Simulation summary

pair of neutral H and V atoms in vacuum, lowest electronic state found, spin-unrestricted | scalar-relativistic r2SCAN | ⟨S²⟩(R = 0.25 Å): 6.00 | ⟨S²⟩(R = 0.3 Å): 6.00 | ⟨S²⟩(R = 0.35 Å): 6.00 | ⟨S²⟩(R = 0.4 Å): 6.00 | ⟨S²⟩(R = 0.45 Å): 6.00 | ⟨S²⟩(R = 0.5 Å): 6.00
magnesium- and tantalum-codoped wurtzite AlN, with 25% and 12.5% of cation sites occupied, respectively, stress-free, one quasi-random Al30Mg12Ta6N48 cell, single domain | DFT-HSE06 (remark: the same calculation in r2SCAN+rVV10 missed its lab check) | piezoelectric coefficient d33: 13.3 pm/V | piezoelectric coefficient d31: -4.6 pm/V | piezoelectric coefficient d15: -2.7 pm/V | thin-film piezoelectric coefficient d33,f along c, substrate-clamped: 8.84 pm/V